H interstitial in an amorphous In-Mg mixed oxide (In:Mg = 5:1 by moles of metal), mean across O sites with 4 In in the first coordination shell; r2SCAN meta-GGA (remark: a learned potential made the glass; not checked against measurements); energy relative to the average O site (charge +1) 0.12 eV
first transition state in the aqueous cleavage of the Si-Si bond of SiH(NH2)2-SiH3 (a cluster model of silicon-rich nitride) by water, 3 further explicit waters, in pure water, associative path; at this point: Si-O forms and 2 H transfers; B3LYP-D4/C-PCM; Si-Si distance (bond to the leaving group) 2.337 Å; magnitude of the imaginary frequency 882 cm-1; Si-O distance (forming bond) 3.026 Å; angle between the forming bond and the bond to the leaving group 66 degrees
amorphous oxide of In and Zn in the atomic ratio 1:3, H atom (neighbours Zn at 1.63 Å (which has 3 O), Zn at 1.68 Å (4 O); nearest O at 2.45 and 2.77 Å) at interstitial H (charge -1; as H on metal; nearest metals Zn at 1.6 Å, Zn at 1.7 Å, Zn at 2.8 Å, Zn at 3.1 Å and Zn at 3.2 Å); LAK on r2SCAN geometries (remark: such values missed their lab check, which had only other elements; a learned potential made the glass; usually not the lowest form at this charge; includes a lasting rearrangement of the glass); quadrupole coupling C_Q of ²H 0.084 MHz; field-gradient asymmetry η 0.19
hexagonal TaB2 [P6/mmm], Mn diffusion by exchange with a vacancy, substitutional on the Ta site, paired with V_Ta; r2SCAN meta-GGA (remark: this method missed its lab check; the ideal crystal is unstable in this method; an upper bound); activation energy of diffusion at a fixed vacancy concentration 5.45 eV
AlN, Mg-O pair (Mg_Al–O_N), charge +1, spin 1/2, about Cs symmetry, nucleus: N with 4 Al at 1.88 to 1.90 Å, 2.92 Å from the atom with the most spin; DD-PBE0 on HSE06 geometries; isotropic ¹⁴N hyperfine coupling a 2.07 MHz; axial ¹⁴N hyperfine coupling b (A∥ = a + 2b) 3.34 MHz; quadrupole coupling eQVzz/h of ¹⁴N 0.43 MHz; net spin on the atom (in its Voronoi cell) 0.059 electrons
amorphous oxide of Ga and Zn in the atomic ratio 1:1, Ga atom (bonded to 4 O; 3.44 Å from the defect) at interstitial H (charge -1; as a hydroxyl; nearest metals Ga at 2.5 Å, Ga at 2.6 Å, Zn at 2.6 Å, Zn at 2.9 Å and Zn at 3.4 Å); r2SCAN meta-GGA (remark: not checked against measurements; a learned potential made the glass; metals trap two of the electrons; includes a lasting rearrangement of the glass; without the cell's charged background, about 0.2 eV higher per unit of positive charge; with the core hole its sign may differ); initial-state Ga 1s binding-energy shift (relative to its element's mean in the defect-free film) -0.15 eV; initial-state Ga 1s binding-energy shift (relative to the same atom without the defect) -0.38 eV
amorphous Si3N4 with 4.3 NH2 and 4.3 NH per nm², etch step (*N)2(*NH)SiF + HF(g) → (*N)(*NH)SiF2 + *NH (HF breaking the Si-N back bond (to *N)), at the Si that starts bonded to F at 1.61, N at 1.70, N at 1.78 and N at 1.82 Å, whose 1.78 Å bond breaks, 1.16 nm² cell; HSE06-D3(BJ)//r2SCAN+rVV10 (remark: one patch of a glass that a learned potential made; one site of one small amorphous model; the surface is metastable, as it has a lower form); theoretical gap of the thin slab with its surface states (before the step) 4.58 eV; highest occupied level of the slab (before the step, relative to vacuum) -5.38 eV; lowest unoccupied level of the slab (before the step, relative to vacuum) -0.80 eV
substrate-free ZrO2 film 8 cation layers thick, cut parallel to the (112) plane of the tetragonal P42/nmc crystal, indexed using lattice constants 3.6 × 3.6 × 5.2 Å, O-to-N exchange, 1 × (3 O out, 2 N in) per face per lateral cell of 37 Å²; r2SCAN+rVV10 (remark: not checked against measurements; it may have no barrier to the lower form; only metastable); energy above the lowest structure found for this film 22 meV per cation
N2O* → NO* + N* on Ir(111) with 2.5 Me-amd per nm², 1.61 nm² cell, Me-amd: N,N'-dimethylacetamidinate; optB88-vdW//rev-vdW-DF2 (remark: the same calculation in rev-vdW-DF2 missed its lab check on clean surfaces' barriers; the barrier may be too high, as the path starts above the reactants' lowest state; the clean surface's cell may differ in width); energy of the transition state less that on the clean surface, both relative to the gas -0.15 eV
decomposition of adsorbed cyclo[CH2CH2CH2CHCH2CH2CHCH] to adsorbed 1,5-cyclooctadiene and adsorbed H on Pt(111), cod: 1,5-cyclooctadiene; harmonic transition-state theory on r2SCAN+rVV10//rev-vdW-DF2 (remark: the same calculation in rev-vdW-DF2 missed its lab check on barriers); log10 of the forward rate constant in s⁻¹ (200 °C) 5.4; log10 of the forward rate constant in s⁻¹ (300 °C) 6.9; log10 of the forward rate constant in s⁻¹ (400 °C) 7.9; log10 of the backward rate constant in s⁻¹ (300 °C, per site at unit coverages) 4.6
aminated monoclinic HfO2(001) (bridging NH2: 3.8 nm⁻², bridging OH: 3.8 nm⁻²), C atom (bonded to O and 2 C, and to N of the surface) of intact adsorbed hexafluoroacetylacetone (enol), surface concentration Γ = 0.95 nm⁻²; r2SCAN on r2SCAN+rVV10 geometries (remark: the surface is metastable, as it has a lower form; at best metastable, as a reacted form is lower; a bond of the surface opens); Bader charge of C (ground state) 0.97 e; Bader charge of C (with the core hole, counting its charge) -0.16 e; adsorbate's gain of Bader electrons with the core hole (which overstates the charge transfer) 0.59
CdTe, H in an interstitial position, total magnetic moment 1 μB for q = 0 and 0 μB for q = -1; r2SCAN meta-GGA (remark: one charge is never the lowest (negative U); this method missed its lab check); transition level above valence band (0/-1) 0.55 eV; transition level below conduction band (0/-1) 0.62 eV